Computed values

an optimally tuned hybrid (PBE-based, with a spin-orbit correction) predicts that monoclinic SrAuO2 [C2/m, No. 12] has a computed excess of the least direct gap over the band gap, by the optimally tuned hybrid of 0.01 eV. an optimally tuned hybrid (PBE-based, with a spin-orbit correction) predicts that orthorhombic Sr3TaAs3O [Pnma, No. 62] has a computed excess of the least direct gap over the band gap, by the optimally tuned hybrid of 0.04 eV. an optimally tuned hybrid (PBE-based, with a spin-orbit correction) predicts that Cs2Te3 [Cmc21] has a computed excess of the least direct gap over the band gap, by the optimally tuned hybrid of 0.06 eV. an optimally tuned hybrid (PBE-based, with a spin-orbit correction) predicts that Cd2Sn2AsP3 [C2] has a computed excess of the least direct gap over the band gap, by the optimally tuned hybrid of 0.00 eV.